Calculated properties

| Crystal | Space group | Theory | Product of resistivity and electron mean free path in the ab plane [10⁻¹⁶ Ω m²] | Product of resistivity and electron mean free path along the c direction [10⁻¹⁶ Ω m²] |
|---|---|---|---|---|
| Rh3Pt | I4/mmm | r2SCAN | 3.518 | 3.973 |